Calculated properties

We ran PET-OMat-S (machine-learned potential) on rock-salt silver(I) bromide and found that its K$_0$ is 39 GPa. In the lab, it shows a bulk modulus of 40.6 GPa (rock salt, 298 K, adiabatic, ultrasonic pulse).

When In$_2$AsSb (P$\bar{4}$m2, No. 115) is calculated with PBE, the K$_0$ is 42 GPa.

We ran PBEsol on Y$_3$Sc$_2$InAs$_6$ (P3m1, No. 156) and found that its K$_0$ is 84 GPa.

When YGa$_2$ (P6/mmm, No. 191) is calculated with PBE, the K$_0$ is 72 GPa.

When NbCo (Pm$\bar{3}$m, No. 221) is calculated with PBEsol, the K$_0$ is 207 GPa.

We ran SevenNet-0 (machine-learned potential) on Cd$_6$PAs$_3$ (R$\bar{3}$m, No. 166) and found that its K$_0$ is 51 GPa.

We ran PBE+D3 on NaAgClBr (R3m) and found that its K$_0$ is 30 GPa.

When GeSe$_2$ (germanium(IV) selenide) (P$\bar{3}$m1, No. 164) is calculated with LDA, the K$_0$ is 42 GPa.